DFT results

Compound & Space group & System & Functional & Remark & Result \\
\hline
η-Mn$_3$N$_2$ & I4/mmm, No. 139 & - & hybrid DFT (HSE06) & not the ground state & magnetization M 2.34 μ_B/atom \\
Ta$_6$CrAlC$_4$ & P-6m2, No. 187 & neutral Cr vacancy, simulation box of 48 atoms & hybrid DFT (HSE06) & - & average DOS within approximately ±0.4 eV of the Fermi level 0.237 states/eV per atom; spin polarization P close to the Fermi level 27.81 %; M$_{tot}$ per cell 7.072 μ_B; maximum site-projected spin moment 3.196 μ_B \\
CsRb4I5 & Immm & - & DFT (r2SCAN) & - & m$_e$* 0.35 m_0 \\
delafossite PdCoO2 & R-3m & Rh substituting for Pd, 1 in 7 & PET-OMAD-S (machine-learned potential) & - & ΔE$_{sub}$ 0.28 eV \\
Mn$_4$C & Pm-3m, No. 221 & - & r2SCAN+rVV10 & - & average DOS within approximately ±0.4 eV of the Fermi level 0.737 states/eV per atom; spin polarization P close to the Fermi level -29.22 %; maximum site-projected spin moment 3.999 μ_B \\
InMnGaF$_6$ & P312, No. 149 & (11-20) surface plane, t$_{film}$ = 8.1 Å & DFT (r2SCAN) & - & VBM depth below vacuum 5.98 eV \\
KBa2BiO & P2/m & Cl substituting for O, 1 in 6 & DFT (r2SCAN) & doubtful & ΔE$_{sub}$ 1.46 eV \\
CsPbCl2Br & Cmmm & Au substituting for Pb, 1 in 6 & DFT-PBEsol & doubtful & ΔE$_{sub}$ 2.90 eV \\
YIn7 & Fm-3m & neutral O interstitial, 32-atom cell, Y-rich & DFT-PBEsol & - & defect formation enthalpy ΔH$_f$ -2.44 eV \\
PtAg$_3$ & Pm-3m, No. 221 & - & optB86b-vdW & - & average DOS within approximately ±0.4 eV of the Fermi level 0.347 states/eV per atom \\
CaIrSn & P-62m, No. 189 & (10-10) surface plane, t$_{film}$ = 18.6 Å & hybrid DFT (HSE06) & doubtful: it includes the strain energy of another functional's geometry & specific surface energy 1.14 J m-2 \\
SrRh2O6 & P-31m & - & r2SCAN+D3(BJ)-ATM & - & magnetization M 0.44 μ_B/atom \\
Co$_5$Ni$_2$ & - & film, in (001) orientation,, around 11 Å thick, {210} surface in the parent cubic setting, substitutional Fe on the outermost Co sites & PBEsol+DMFT & - & largest lasting magnetic moment of any d shell in the paramagnetic regime 2.789 μ_B; largest instantaneous d-shell magnetic moment 2.928 μ_B \\
Pt7Cu & Fm-3m & Sc substituting for Pt (next to 12 Pt), 1 in 28 & PET-MAD-S 1.6 (machine-learned potential) & - & ΔE$_{sub}$ -3.90 eV \\
TaCrGe & - & film, in (10-10) orientation,, ≈12-Å-thick layer, indices in the ordered crystal's lattice basis & hybrid DFT (HSE06) & - & magnetization M 0.39 μ_B/atom \\
Li$_4$ZnN$_2$ & R-3m, No. 166 & (11-20) surface plane, t$_{film}$ = 3.6 Å & hybrid DFT (HSE06) & - & electron affinity 1.87 eV \\
PbTe$_2$ & Pa-3, No. 205 & (001) surface plane, t$_{film}$ = 11.4 Å & hybrid DFT (HSE06) & - & electron affinity 3.65 eV \\
ScO$_2$ & C2/m, No. 12 & Mg on the Sc site, 1 in every 8 substituted & hybrid DFT (HSE06) & doubtful: it includes the strain energy of another functional's geometry & ΔE$_{sub}$ 5.52 eV \\
RaBe2P2 & I4/mmm & (100) surface, 7.5 Å film & DFT (r2SCAN) & - & specific surface energy 0.73 J m-2 \\
MgMnAu$_2$ & P4/mmm, No. 123 & - & PBEsol+DMFT & - & largest lasting magnetic moment of any d shell in the paramagnetic regime 3.765 μ_B; largest instantaneous d-shell magnetic moment 3.854 μ_B \\
A15 Nb$_3$Ir & - & Ge on the Ir site, 1 in every 8 substituted & r2SCAN-L & doubtful: it includes the strain energy of another functional's geometry & ΔE$_{sub}$ 0.76 eV \\
ZrSnS$_2$Te$_2$ & P3m1, No. 156 & Bi on the Sn site (next to 6 S), 1 in every 8 substituted & r2SCAN+D3(BJ) & - & lattice parameter a 3.858 angstrom; cell parameter along the c axis 25.43 angstrom; average distance from the impurity site to the 6 nearest atoms 2.790 angstrom; per-atom volume change ΔV/V$_0$ 0.366 % \\
HfS$_3$ & P2$_1$/m, No. 11 & Zn on the Hf site, 1 in every 12 substituted & r2SCAN+D3(BJ) & - & lattice parameter a 5.112 angstrom; b lattice parameter 3.599 angstrom; cell parameter along the c axis 9.022 angstrom; average distance from the impurity site to the 8 nearest atoms 2.751 angstrom; per-atom volume change ΔV/V$_0$ 0.711 % \\
NbSiSb & P4/nmm & - & MACE-MPA-0 (machine-learned potential) & without LO-TO splitting & highest-frequency Γ mode without LO–TO splitting 312 cm-1 \\